Cu in Fm-3m, cleavage through a sheet of Si on Cu sites in the (100) plane, 3.92 Si per nm² or 1 per 4 primitive cells of the plane, neutral cell, cut between atomic planes 1.79 Å apart, with Si on the relaxed surface after cleaving by r²SCAN -> work function (of the face with Si) 4.55 eV
IrAl in Pm$\bar{3}$m, (111) slab, 15.5 Å thick slab with Al- and Ir-terminated faces, cleaved between planes 0.86 Å apart, relaxed in a (1×1) surface cell by r²SCAN (remark: r2SCAN probably overstates the clean faces' magnetism) -> work function (on the side cut with Al outermost) 4.76 eV, work function (on the side cut with Ir outermost) 4.79 eV
Pt in Fm-3m, (223) surface, unreconstructed, vicinal to (111) by LDA on rescaled PBEsol geometries (remark: not checked against measurements) -> work function 5.97 eV [expt.: Pt (Fm-3m): work function 5.36 eV (average over surfaces)]
Pd2Al3 in P-3m1, (11-20) surface, D513 structure, 16.9 Å slab, relaxed in the 1×1 cell, cut between atomic planes 2.11 Å apart, with Pd and Al outermost on both sides by r²SCAN -> work function 4.76 eV
Ir in Fm$\bar{3}$m, (111) cleavage with Sc replacing Ir atoms at the fracture plane, 1 Sc per 4 primitive in-plane unit cells (planar density 3.91 × 10¹⁴ cm⁻²), electrically neutral cell, cleaved between layers initially 2.22 Å apart, Sc on the relaxed fracture surface by r²SCAN -> work function (of the face with Sc) 4.62 eV
Mo in Im$\bar{3}$m, (100) cleavage with Y replacing Mo atoms at the fracture plane, 1 Y per 4 primitive in-plane unit cells (planar density 2.52 × 10¹⁴ cm⁻²), electrically neutral cell, cleaved between layers initially 1.58 Å apart, Y on the relaxed fracture surface by r²SCAN (remark: r2SCAN probably overstates the clean faces' magnetism) -> work function (of the face with Y) 3.34 eV
CuBe in Pm$\bar{3}$m, (211) slab, 16.4 Å thick slab, relaxed (1×1) surface cell, cleaved between planes 1.09 Å apart, both surfaces terminated by Cu and Be by r²SCAN -> work function 4.49 eV
TiN in Fm$\bar{3}$m, (335) slab, unreconstructed, vicinal to Ti-terminated (111), lowest-energy step-edge termination (PBEsol, midway chemical potentials), least-coordinated atom N with 3 neighbours, 1.3 excess N atoms per period relative to bulk and terraces by LDA on rescaled PBEsol geometries (remark: not checked against measurements) -> work function 4.47 eV [expt.: TiN (Fm-3m): work function 4.7 eV]
graphene under 1.5% of biaxial tension by r²SCAN+rVV10 -> work function 4.40 eV
Ni in Fm$\bar{3}$m, (11 $\bar{1}$ 1) free surface, unreconstructed (100) vicinal by LDA on rescaled PBEsol geometries (remark: not checked against measurements) -> work function 5.25 eV
Cu(2 ML)/W(110) (pseudomorphic) by PBEsol (remark: the added element's arrangement is assumed) -> work function 4.31 eV
Co in P6$_3$/mmc, (30$\bar{3}$1) slab, unreconstructed stepped surface, (10$\bar{1}$0) terraces with closely spaced top two planes, edge termination second lowest in PBEsol energy, with 6-fold coordinated Co as its least coordinated atom by PBEsol (remark: not checked against measurements) -> work function 4.55 eV [expt.: Co (phase not stated): work function 5 eV (typical literature value)]
NiSi$_2$, (597) slab, fluorite-type, no reconstruction, stepped surface with (111) terraces ending in a full Si-Ni-Si layer, edge termination ranked second in stability by PBEsol at the midpoint of the chemical potential range, minimum coordination number 5 (on Si), 1 extra Si atom per period with respect to the crystal and its terraces by PBEsol (remark: not checked against measurements) -> work function 4.68 eV